Computed values

With DFT (PBEsol), we obtain for monoclinic Cd$_{2}$Hg$_{2}$STe$_{3}$ in Pm ((100) plane strained biaxially by -1.2%) a longest Hg bond length in the first coordination shell of 2.827 Å and a strain component in the direction normal to (100) of 1.674 %.
With DFT (PBEsol), we obtain for monoclinic MgCd$_{2}$HgTe$_{4}$ in Pm (ε_[010] = -2.25%, uniaxial) a longest Hg bond length in the first coordination shell of 2.823 Å and a ⟨ε$_{⊥}$⟩ of 0.770 %.
With DFT (PBEsol), we obtain for cinnabar-type HgSe ((10-10) plane strained biaxially by +4.5%) (remark: doubtful) a longest Hg bond length in the first coordination shell of 2.568 Å.
Calculations on monoclinic HgZn$_{3}$S$_{2}$Se$_{2}$ in Cm (ε_[100] = +0.75%, uniaxial) with DFT (r2SCAN) yield a longest Hg bond length in the first coordination shell of 2.628 Å and a ⟨ε$_{⊥}$⟩ of -0.228 %.
With DFT (PBE), we obtain for orthorhombic CdHgPCl in Pmm2 ((010) plane strained biaxially by -1.2%) a longest Hg bond length in the first coordination shell of 2.443 Å and a strain component in the direction normal to (010) of 0.424 %.
Calculations on orthorhombic CdHg$_{2}$ZnTe$_{4}$ in Pmm2 (ε_[001] = -1.2%, uniaxial) with DFT (r2SCAN) yield a longest Hg bond length in the first coordination shell of 2.841 Å and a ⟨ε$_{⊥}$⟩ of 0.461 %.
Calculations on monoclinic Hg$_{4}$Cr$_{2}$As$_{3}$I$_{3}$ in Pm ((100) plane strained biaxially by +1.5%) with DFT (PBEsol) yield a longest Hg bond length in the first coordination shell of 3.320 Å and a strain component in the direction normal to (100) of -1.752 %.